First-principles data

With r²SCAN, we obtain for ZnPd3Ti in C2/c, No. 15 a hyperbolic bandwidth of 0.00 eV and an absorptive part ε_2 of the interband dielectric function averaged from 800 to 2500 nm of 42.
With r²SCAN+rVV10, we obtain for ScZnRbBr6 in P312, No. 149 an n-type DOS effective mass of 2.3 m0, an effective density of states at the conduction band edge at 300 K of 8.8e+19 per cm³, a ΔE to next CB of 0.37 eV, an effective mass of a hole (m*_h) of 3.7 m0, a hole DOS effective mass of 8.1 m0 and a VB effective density of states at 300 K of 5.8e+20 per cm³.
Calculations on CuLiNa2F6 in P2_1/c, No. 14 with r²SCAN yield a conduction-band effective mass at 4° from the a axis of 18 m0 and an electron effective mass m_e* at 4° from the (001) normal of 25 m0.
Calculations on La3AsN in C2/m, No. 12 with r²SCAN+rVV10 yield a compression modulus of 52 GPa.
With r²SCAN, we obtain for Sn2Zn4La3 in C2/m, No. 12 a calculated band-gap energy of 0.00 eV.
With r²SCAN, we obtain for Co3(C4O4)2(OH)2 in C2/m, No. 12 a mean Co Bader volume of 9.1 Å³, a mean H Bader volume of 3.4 Å³, a mean C Bader volume of 8.1 Å³ and a mean O Bader volume of 15.0 Å³.
With r²SCAN, we obtain for Fe2V5 in C2/m, No. 12 a resistivity–mean free path product along the worst axis of 17.1 ×10⁻¹⁶ Ω m².
With HSE06, we obtain for Mg(ClO4)2·4H2O in C2/m a calculated band-gap energy of 7.64 eV.
Calculations on Pu(BF4)3 in P63/m with r²SCAN yield a nearest-neighbour B–F distance of 1.33 Å and a nearest-neighbour Pu–F distance of 2.43 Å.
With r²SCAN, we obtain for Ga2Ca6O in P2_1/c, No. 14 (remark: metallic, and in good metals electrons carry most of the heat) a ratio of bulk modulus to shear modulus of 1.76, a longitudinal speed of sound of 4.36 km s⁻¹, a sound velocity v_T (shear mode) of 2.48 km s⁻¹, a mean sound velocity v_m of 2.75 km s⁻¹, a T_D of 275 K and a theoretical minimum κ_L of 0.58 W/(m·K).
With r²SCAN, we obtain for AuTi6Sb in Pm-3, No. 200 a magnitude of the Ti spin magnetic moment with spin-orbit coupling of 0.18 μ_B.
Calculations on TiLi2Cl6 in R-3, No. 148 with r²SCAN+rVV10 yield a 3d orbital population per Ti atom (occupied states) of 2.4, a 3p orbital population per Cl atom (occupied states) of 5.5 and a centre of gravity of the occupied Cl 3p states with respect to the top of the valence band of -1.61 eV.
With r²SCAN, we obtain for RhCa2N2 in I4/mmm, No. 139 a mean net atomic charge of Ca from Bader analysis of 1.46 e, a mean net atomic charge of Rh from Bader analysis of 0.04 e and a mean net atomic charge of N from Bader analysis of -1.48 e.
Calculations on InZn2La8 in C2/m, No. 12 with r²SCAN yield a g(E_F) of 1.01 per eV per atom.
Calculations on Zn2Au4Ag5 in P2/m, No. 10 with r²SCAN yield a mean Ag Bader volume of 17.3 Å³, a mean Au Bader volume of 19.8 Å³ and a mean Zn Bader volume of 11.3 Å³.
With r²SCAN+rVV10, we obtain for MoW2Se6 in P3m1, No. 156 a mean net atomic charge of W from Bader analysis of 1.17 e, a mean net atomic charge of Mo from Bader analysis of 1.06 e and a mean net atomic charge of Se from Bader analysis of -0.57 e.